Simulation summary

Formula; Case; Functional; Remark; Passivation reaction energy (negative if exothermic) exchanging atoms with trigonal Se and N2 molecules (Fermi level at mid-gap of GaN) [eV]
N dangling bond backed by two Si, with the N replaced by Se, near the interface of Si3N4 on polar GaN; depth 2.5 Å in a-Si3N4 from interface 2 with the N face (000-1) of GaN; DFT-HSE06; "one site in one model; not checked against measurements"; -0.87